Calculated properties

HSE06 ΔSCF on r2SCAN geometries predicts that Al substituting for Zn paired with In substituting for Zn (Al(Zn)–In(Zn)) in zincblende ZnSe (charge 0, atom: Se with 2 Zn at 2.42 Å, 1 Al at 2.45 Å and 1 In at 2.83 Å, 2.4 Å from the defect) (remark: such values missed their lab check, which had only other elements) has a ΔEB(Se 3d) relative to the perfect crystal of -0.52 eV.
r2SCAN ΔSCF on HSE06+D3(BJ) geometries gives a Se atom (bonded to 3 W at 2.50 Å; 3.5 Å from the defect's centre; 1.4 Å into the monolayer WSe2 from the other interface) at a Se vacancy (charge -1; spin moment 1 μB; 1.6 Å into the monolayer WSe2 from the interface) in a stack of amorphous HfO2 on single-layer WSe2 (remark: atoms' shifts narrowly missed their lab check; one small model of the interface; the mean of any spin-split line) a ΔBE Se 3d vs. the mean reference line in pristine monolayer WSe2 of -0.54 eV.
r2SCAN ΔSCF gives Be on In's site next to Se on P's site in zinc-blende InP (space group F-43m) (charge 0, atom: Se with 1 Be at 2.47 Å and 3 In at 2.71 Å, part of the defect) (remark: such values missed their lab check, which had only other elements; one k-point can split like atoms by about 0.3 eV) a Se 3d BE shift referenced to the selenium-on-phosphorus defect with charge +1 of -0.33 eV, an initial-state component of the Se 3d XPS chemical shift, referenced to selenium substituting for phosphorus in the +1 charge state of -0.34 eV and a final-state contribution to the Se 3d core-level shift relative to Se on the P site in charge state +1 of 0.01 eV.
HSE06 ΔSCF on r2SCAN geometries gives C substituting for S paired with Se substituting for S (C(S)–Se(S)) in 2H-MoS2 (space group P63/mmc, hexagonal) (2H polytype, at the measured lattice, charge 0, atom: Se with 3 Mo at 2.55 Å, 1 C at 2.63 Å and 6 S at 3.22 Å, part of the defect) (remark: such values missed their lab check, which had only other elements) a Se 3d BE shift referenced to the selenium-on-sulfur defect with charge 0 of 0.03 eV.